Calculated properties

1. Ca2Au6Si3 (space group P-62m): DFT-r2SCAN electrons per atom (filled shells, Au 5d) 9.7, band centre from the Fermi level (filled shells, Au 5d) -5.17 eV, electrons per atom (filled shells, Si 3p) 3.4, band centre from the Fermi level (filled shells, Si 3p) -3.77 eV
2. K2TbDySe4 (space group P2/m): r2SCAN+rVV10 electrons per atom (filled shells, K 3p) 6.0, band centre from the valence band top (filled shells, K 3p) -13.16 eV, electrons per atom (filled shells, Tb 5d) 1.8, electrons per atom (filled shells, Dy 5d) 1.8, electrons per atom (filled shells, Se 4p) 4.9, band centre from the valence band top (filled shells, Se 4p) -1.58 eV
3. Y2Cu3Ga (space group Imm2): DFT-r2SCAN electrons per atom (filled shells, Ga 4p) 2.7, band centre from the Fermi level (filled shells, Ga 4p) -2.29 eV
4. La11Pd4Ge6 (space group C2/m): DFT-r2SCAN electrons per atom (filled shells, Ge 4s) 1.4, band centre from the Fermi level (filled shells, Ge 4s) -7.96 eV, electrons per atom (filled shells, Ge 4p) 3.0, band centre from the Fermi level (filled shells, Ge 4p) -1.63 eV
5. La8ScMg2 (space group C2/m): DFT-r2SCAN electrons per atom (filled shells, La 5d) 2.5, band centre from the Fermi level (filled shells, La 5d) -0.89 eV, electrons per atom (filled shells, La 4f) 0.1, band centre from the Fermi level (filled shells, La 4f) -0.55 eV, electrons per atom (filled shells, Sc 3d) 1.5, band centre from the Fermi level (filled shells, Sc 3d) -0.68 eV
6. CaLaAg2 (space group Fm-3m): DFT-r2SCAN electrons per atom (filled shells, La 5d) 2.7, band centre from the Fermi level (filled shells, La 5d) -1.61 eV, electrons per atom (filled shells, La 4f) 0.1, band centre from the Fermi level (filled shells, La 4f) -1.93 eV, electrons per atom (filled shells, Ag 4d) 9.8, band centre from the Fermi level (filled shells, Ag 4d) -5.05 eV
7. YbNi (space group Pnma): DFT-r2SCAN electrons per atom (filled shells, Yb 5d) 1.9, band centre from the Fermi level (filled shells, Yb 5d) -2.17 eV, electrons per atom (filled shells, Yb 4f) 13.6, band centre from the Fermi level (filled shells, Yb 4f) -0.64 eV, electrons per atom (filled shells, Ni 3d) 8.9, band centre from the Fermi level (filled shells, Ni 3d) -1.72 eV
8. Pt5Be4Zn (space group P4/mmm): DFT-r2SCAN electrons per atom (filled shells, Pt 5d) 8.9, band centre from the Fermi level (filled shells, Pt 5d) -4.28 eV, electrons per atom (filled shells, Zn 3d) 10, band centre from the Fermi level (filled shells, Zn 3d) -7.56 eV
9. Ca3PtZn (space group P21/c): DFT-r2SCAN electrons per atom (filled shells, Pt 5d) 9.5, band centre from the Fermi level (filled shells, Pt 5d) -3.14 eV, electrons per atom (filled shells, Zn 3d) 10, band centre from the Fermi level (filled shells, Zn 3d) -7.30 eV
10. BaRuZn2In (space group P4/mmm): DFT-r2SCAN electrons per atom (filled shells, Ba 5p) 6.0, band centre from the Fermi level (filled shells, Ba 5p) -14.06 eV, electrons per atom (filled shells, Ru 4d) 7.9, band centre from the Fermi level (filled shells, Ru 4d) -1.74 eV, electrons per atom (filled shells, Zn 3d) 10, band centre from the Fermi level (filled shells, Zn 3d) -6.75 eV
11. Eu3TaO6 (space group R-3): DFT-r2SCAN electrons per atom (filled shells, Eu 5d) 0.9, band centre from the Fermi level (filled shells, Eu 5d) -5.11 eV, electrons per atom (filled shells, Eu 4f) 6.6, band centre from the Fermi level (filled shells, Eu 4f) -0.49 eV, electrons per atom (filled shells, Ta 5d) 2.3, band centre from the Fermi level (filled shells, Ta 5d) -6.23 eV
12. Au2InBi (space group Pm): DFT-r2SCAN electrons per atom (filled shells, Bi 6s) 1.9, band centre from the Fermi level (filled shells, Bi 6s) -10.92 eV, electrons per atom (filled shells, Bi 6p) 3.1, band centre from the Fermi level (filled shells, Bi 6p) -3.48 eV